Simulation summary

Compound & Symmetry & System & Method & Remark & RPBE activation energy for H2O dissociation from the gas phase [eV] & DFT-RPBE transition state energy for dissociative chemisorption of H2O [eV] & DFT-RPBE energy of side-by-side H2O dissociation products [eV] \\
\hline
Rh2Ir2Si3As & P21/c & (100) surface & RPBE & on (100), O next to As, H to Rh & 1.44 & 1.44 & 0.46 \\